Simulation summary

When gaseous Hf(OiPr)4⁻ (doublet, anion of: tetraisopropoxohafnium) is calculated with ωB97X-D3(BJ) (remark: the ion is at best metastable), the shortest Hf–O bond length (central atom to ligand) is 2.013 angstrom, the longest Hf(center)–O(ligand) distance is 2.037 angstrom, the O-Hf-O bond angle (min.) is 88 degrees and the θ_max(O–Hf–O) is 177 degrees. We ran ωB97X-D3(BJ) on gaseous MnCp(OH)⁺ (quintet, cation of: (cyclopentadienyl)(hydroxo)manganese) and found that its shortest Mn–C bond length (central atom to ligand) is 2.184 angstrom, its longest Mn(center)–C(ligand) distance is 2.312 angstrom, its distance between the manganese and oxygen atoms is 1.742 angstrom and its Cp(centroid)–Mn–O angle is 150 degrees. We ran transition-state theory on rev-vdW-DF2//r2SCAN+rVV10 on the reaction MoCl5 → MoCl4* + Cl* at a full inhibitor layer of ethanol (bound by EtOH → C2H5O* + ½ H2; 5.9 per nm²) on Mo(110) (clean surface) (1.54 nm² slab cell, gas phase at 10 Pa) (remark: not checked against measurements; an upper limit; its electronic state is in doubt; other bonds change too; the adsorbed precursor is ionized, so this holds only at about one per cell; the inhibitors move aside, over an unknown barrier; with estimated vibrations) and found that its log10(net TOF / s⁻¹) at 250 °C, without competing reactions is 4.1, its log10(net TOF / s⁻¹) at 400 °C, without competing reactions is 4.1 and its log10(net TOF / s⁻¹) at 550 °C, without competing reactions is 4.0. When Si at an interstitial site in CuAu-I GaAlAs₂ (ordered alloy) is calculated with r2SCAN with HSE06 band edges (remark: a lower state may be missing), the ZPL (h⁺ capture at q = +1) is 1.05 eV, the Franck–Condon relaxation energy on hole trapping by the +1 charge state is 0.95 eV, the mean energy of the phonons coupled to hole capture by a centre of charge +1 is 12 meV, the Huang–Rhys factor (lower bound) for hole capture in the +1 charge state is 76.0 and the classical barrier for nonradiative hole capture in charge state +1 is 0.00 eV. We ran TASK on r2SCAN+rVV10 geometries on P-doped 2H-MoSe₂ (P63/mmc, 6.25% of Se sites substituted, 2.0×10²¹ cm⁻³) (bulk layered compound, periodic impurities in the neutral charge state, lattice vectors from r2SCAN+rVV10 before doping, SOC off) (remark: not checked against measurements; its carriers are neither clearly free nor bound) and found that its energy of the conduction valley at 0.25 of the way from K to H relative to the band edge (undoped host) is 0.032 eV, its change on doping in the energy of the conduction valley at 0.25 of the way from K to H relative to the band edge is -0.047 eV and its depth of the valence valley at K below the valence band edge (undoped host) is 0.330 eV. When a Zn atom (bonded to 4 O; 3.13 Å from the defect) at interstitial H (charge +1; as a hydroxyl; nearest metals Zn at 2.3 Å, Ga at 2.4 Å, Ga at 2.8 Å, Zn at 3.0 Å and Zn at 3.1 Å) in amorphous Ga-Zn oxide (Ga:Zn = 1:2) is calculated with r2SCAN (remark: such values missed their lab check; a learned potential made the glass; includes a lasting rearrangement of the glass), the C_Q(⁶⁷Zn) is -22.8 MHz and the quadrupolar asymmetry is 0.89. We ran HSE06-D3(BJ)//r2SCAN+rVV10 on the reaction PH3(g) → PH2* + H* (dissociative adsorption) at neighbouring atoms of two dimers in one row (bare Si and bare Si) on otherwise H-covered Si(001)-2×1 (2.36 nm² cell) (remark: r2SCAN+rVV10 missed its lab check on barriers) and found that its activation barrier from the adsorbed state is 0.08 eV, its relative energy of the transition state (zero = separated reactants) is -1.06 eV and its Ea,rev is 1.63 eV. When the etch step *MgBr + HBr(g) → *MgBr-Br + H (on 1 O) (HBr splitting its H-Br bond; once the site has reacted with 1 HBr) on bare MgO(100) (1.41 nm² cell) is calculated with r2SCAN+rVV10 (remark: not checked against measurements; other bonds change too; the product isn't quite the equation's), the E_rxn (product minus isolated reactants) is -1.22 eV. We ran LAK with a full core hole on r2SCAN geometries on an O atom (neighbours Zn at 1.96 Å (which has 4 O), In at 2.04 Å (4 O), In at 2.13 Å (6 O), Zn at 2.15 Å (3 O); 2.62 Å from the defect) at an O vacancy (charge 0; the missing O was bonded to 1 In, 1 Ga and 2 Zn; nearest metals Zn at 1.7 Å, Ga at 1.8 Å, Zn at 2.3 Å, In at 2.4 Å and Zn at 2.9 Å) in InGaZnO₄ quenched into the amorphous state at 3 K ps⁻¹ (remark: such values missed their lab check; a learned potential made the glass) and found that its O K-edge absorption onset shift relative to the same atom without the defect is -0.49 eV and its change in oxygen K-edge X-ray absorption centroid energy from that of the same atom without the defect is -0.13 eV. We ran HSE06 on r2SCAN geometries on an O atom (bonded to 3 In; 2.98 Å from the defect) at an O vacancy holding one H (charge -1; as H on metal; the missing O was bonded to 3 In; nearest metals In at 1.8 Å, In at 1.9 Å, In at 2.2 Å, In at 3.5 Å and In at 3.5 Å) in amorphous In₂O₃ (remark: such values missed their lab check; a learned potential made the glass; it may ionize in a larger cell; metals trap two of the electrons, and in HSE06 such forms are almost never as stable as charge +1) and found that its oxygen-17 quadrupolar coupling C_Q is 5.70 MHz. When tricarbonyl(trimethylenemethane)ruthenium adsorbed on a full inhibitor layer of thiophene (bound by thiophene → C4H3S* + ½ H2; 3.9 per nm²) on bare TiN(100) (1.78 nm² cell) is calculated with rev-vdW-DF2//r2SCAN+rVV10 (remark: not checked against measurements), the molecular adsorption energy (negative if bound) is -0.58 eV. We ran HSE06 on an added F atom (bonded to 1 Al at 1.73 Å and 1 In at 2.30 Å with an angle of 117°; 2.3 Å into the amorphous Al2O3 from the interface) at an O vacancy with added F (charge +1; 2.3 Å into the amorphous Al2O3 from the interface) in a stack of a-Al₂O₃-coated a-InGaZnO₄ (remark: one small model of the interface) and found that its net charge on F from ground-state IAO population analysis is -0.52 e. We ran ωB97X-D3(BJ) on gaseous Te(SiMe3)2⁻ (doublet, anion of: bis(trimethylsilyl)tellurium) (remark: the ion is at best metastable) and found that its E_ZPE is 6.040 eV. We ran r2SCAN+rVV10 on one adsorbed Fe atom on an Ag(111) substrate and found that its nearest Ag neighbor distance at the minimum-energy binding site is 2.59 angstrom, its Δz from the clean surface's topmost atom, at the most stable binding site is 1.92 angstrom, its Bader charge at the most stable site is 0.36 e, its unsigned Hirshfeld spin moment of the adatom in its ground-state adsorption site is 3.43 Bohr magnetons and its energy in the hcp hollow less that in the fcc hollow is 0.014 eV. When the tetragonal MoSi₂(110) surface (Mo/Si-terminated) containing one Ni-on-Mo point defect 2.3 Å deep is calculated with BEEF-vdW on rescaled rev-vdW-DF2 geometries (remark: the same calculation in rev-vdW-DF2 missed its lab check on pure metals), the E_sub (Ni replacing Mo, vs. solid Mo and FM solid Ni) is 1.96 eV and the solute segregation energy (zero at the corresponding site 4.6 Å deep, negative where this site is more stable) is -0.20 eV. When migration of the O interstitial in Ru [P6₃/mmc] is calculated with r2SCAN (remark: this method missed its lab check on diffusivities; reaching this path from the most stable site may cost more), the Em along [001] (no ZPE) is 1.15 eV and the migration energy Em along [001] including zero-point energy is 1.12 eV. We ran HSE06 on r2SCAN geometries on a Zn atom (neighbours O at 1.86, 1.93, 1.97 and 2.24 Å; nearest metal Zn at 2.99 Å; 4.04 Å from the defect) at interstitial H (charge 0; as H on metal; nearest metals Zn at 1.8 Å, Zn at 2.3 Å, Zn at 2.3 Å, Ga at 2.3 Å and Ga at 2.5 Å) in amorphous 4:1:1 indium-gallium-zinc oxide (remark: a learned potential made the glass; the structure isn't a minimum in HSE06; the isotropic part lacks core polarization; this form is never the stable one in HSE06) and found that its isotropic value of the ⁶⁷Zn hyperfine A tensor is -2.8 MHz, its ⁶⁷Zn HFC tensor principal value of least magnitude is 0.0 MHz, its ⁶⁷Zn hyperfine tensor eigenvalue of second-largest magnitude is -3.6 MHz and its principal ⁶⁷Zn hyperfine coupling constant of largest magnitude is -4.8 MHz. When Cr3Si-type Mo₃Si is calculated with PBEsol (remark: not checked against measurements), the squared intraband plasma frequency in energy units, ħ²ω_p² is 33.3 eV². When the etch step (*N)SiF3 + HF(g) + HF(g) → *NH + HF(g) + SiF4(g) (HF breaking the last Si-N back bond, with a second HF as the proton's relay; once the site has reacted with 2 HF) on amorphous Si₃N₄ surface with 4.3 F/nm² and 4.3 NH/nm² (four-coordinate Si site, Si-F = 1.57/1.57/1.58 Å and Si-N = 1.68 Å in the initial state, 1.68 Å bond dissociates, 1.16 nm² periodic cell) is calculated with transition-state theory on rev-vdW-DF2//r2SCAN+rVV10 (remark: r2SCAN+rVV10 missed its lab check on barriers; a higher saddle may lie on the way; a lower adsorbed state, with the proton already passed, may exist; its edge-sharing tetrahedra may be unusually reactive; one patch of a glass that a learned potential made; one site of one small amorphous model; the reference surface relaxed to a lower form; the surface is metastable, as it has a lower form), the log10(k/s⁻¹) for barrier crossing from the adsorbed state at 25 °C is -4.3, the log10(k/s⁻¹) for barrier crossing from the adsorbed state at 250 °C is 2.2 and the log10(k/s⁻¹) for barrier crossing from the adsorbed state at 600 °C is 5.6. When Al(CH₃CH(CH₂)CH₃)(acac)* → Al(CH₃CH(CH₂)CH₃)* + acac* on Al/Sc-terminated Al₃Sc(111) (acac: acetylacetonate) is calculated with optB88-vdW//rev-vdW-DF2 (remark: the same calculation in rev-vdW-DF2 missed its lab check; DFT didn't follow the whole path), the ETS − EIS, with the adsorbed reactant as initial state is 0.53 eV. We ran r2SCAN on S in place of Ni at the Σ = 7 (321) symmetric tilt grain boundary (tilt axis [-111]) in CsCl-type NiAl (preferred segregation site, areal solute density 1/0.92 nm⁻²) and found that its r_min(S–Ni) measured from the solute is 2.30 angstrom, its r_min(S–Al) measured from the solute is 2.38 angstrom, its Bader charge on the S solute atom is -1.47 e and its Voronoi volume of the S solute is 14.1 Å3. When an isolated pair of neutral Rb and Te atoms (lowest electronic state found, relative to the separate atoms) is calculated with scalar-relativistic ωB97M-V (remark: not checked against measurements), the interatomic potential at 0.3 Å is 11242.2 eV, the interatomic potential at 0.35 Å is 7704.3 eV, the interatomic potential at 0.4 Å is 5336.5 eV, the interatomic potential at 0.45 Å is 3787.9 eV, the interatomic potential at 0.5 Å is 2784.2 eV and the interatomic potential at 0.6 Å is 1617.6 eV. When an isolated Be⁰–Sb⁰ atom pair (ΔE = E_pair − ΣE_atom, lowest electronic state identified) is calculated with scalar-relativistic PBE0 (remark: not checked against measurements), the interatomic potential at 0.9 Å is 66.73 eV, the interatomic potential at 1 Å is 44.21 eV, the interatomic potential at 1.1 Å is 30.01 eV, the interatomic potential at 1.2 Å is 20.61 eV, the interatomic potential at 1.3 Å is 14.13 eV and the interatomic potential at 1.4 Å is 9.566 eV. When the gas-phase dissociative electron attachment e⁻ + RuI2(CO)2 → RuI(CO)2⁻ + I is calculated with B2GP-PLYP-D3(BJ)//ωB97X-D3(BJ) (remark: not checked against measurements), the thermochemical onset at 0 K is -0.91 eV. We ran r2SCAN+rVV10 on AlMe2Cl adsorbed on bare α-Al2O3(0001) (associative (non-dissociative) adsorption at 0.73 nm⁻²) (remark: not checked against measurements; counts from the monomer, though the vapour can be largely dimers) and found that its binding energy to the surface (negative if bound) is -4.46 eV. When the electron-induced loss of a singly charged sulfur cation from gas-phase MoSF₃ leaving neutral MoF₃ and 2 free electrons is calculated with r2SCAN-D4//ωB97X-D3(BJ) (remark: not checked against measurements), the thermochemical onset at 0 K is 14.58 eV. We ran scalar-relativistic r2SCAN on an isolated Sc⁰–Fe⁰ atom pair (most stable electronic state found within the spin-unrestricted approach) and found that its Nα − Nβ at R = 0.2 Å is 3, its Nα − Nβ at R = 0.25 Å is 1, its Nα − Nβ at R = 0.3 Å is 1, its Nα − Nβ at R = 0.35 Å is 1, its Nα − Nβ at R = 0.4 Å is 3 and its Nα − Nβ at R = 0.45 Å is 3. When one W atom on free-standing monolayer 1H-MoS2 with two neighbouring empty S columns is calculated with RPBE on r2SCAN+rVV10 geometries (remark: not checked against measurements; leaving the opening costs more), the Eb for penetration through the sheet, from the landing site is 1.87 eV and the trans-sheet penetration energy barrier measured from the deepest adsorption or binding site is 2.21 eV. We ran PBEsol on r2SCAN+rVV10 geometries on B in place of Al paired with Sc in place of Al at the 180° domain wall on (10-10) in wurtzite AlN (the zigzag inversion boundary IDB*, charge 0, defect at (0.333, 0.667, 0) and (-0.667, -0.333, 0) of the non-polar parent's cell, one defect per 93 Å² of wall) (remark: not checked against measurements) and found that its E_bind (defect–wall, positive when attractive) is 0.185 eV and its absolute energy difference between the two domains is 0.000 eV. We ran HISS on an O vacancy with added F near the interface of amorphous HfO2 on amorphous In3GaZn2O8 (0.5 Å into the amorphous In3GaZn2O8 from interface 1) (remark: one site in one model; a lower structure may be missing; not checked against measurements) and found that its ΔE_pass relative to F₂ molecules, EF at mid-gap of a-In₃GaZn₂O₈ (negative = exothermic) is -4.42 eV and its energy change on passivation from HF, evolving 1/2 H₂, with the Fermi level at midgap of amorphous In₃GaZn₂O₈ (exothermic < 0) is -1.38 eV. When an O atom (bonded to 1 In and 2 Ga at 1.85 to 2.11 Å) (the lower in coupling of 2 such) in amorphous In-Ga oxide (In:Ga = 1:5) (defect-free, quenched sample 2) is calculated with HSE06 on r2SCAN geometries (remark: such values missed their lab check; a learned potential made the glass), the oxygen-17 quadrupolar coupling C_Q is 5.16 MHz. When Si-site Pt in alpha-quartz SiO₂ [P3₂21] (total magnetic moment 1 μB for q = -1 and 0 μB for q = -2, metastable configuration at q = -2) is calculated with HISS (remark: this method missed its lab check), the ε(1-/2-) − Ev is 6.16 eV and the Ec − ε(1-/2-) is 2.81 eV.